Simulation summary

[ωB97M-V/SMD//B3LYP-D4] the third intermediate in the aqueous cleavage of the Ge-O bond of Ge(OH)2F-OSiH3 (a cluster model of SiGe's oxide) by HF, 3 further explicit waters, etchant at 1 mol/L, associative path; at this point: adduct: Ge-O Wiberg bond order (bond to the leaving group) = 0.54, IAO atomic charge at the Ge centre = 1.76 e, IAO-derived partial atomic charge on the O being displaced = -0.95 e
[r2SCAN+rVV10//rev-vdW-DF2] reaction Zr(N(CH3)2)(Cp)* → Zr(Cp)* + N(CH3)2* on Si-terminated ZrSi2(021) (axes c < a < b) (remark: the same calculation in rev-vdW-DF2 missed its lab check): ETS − EIS, with the adsorbed reactant as initial state = 0.28 eV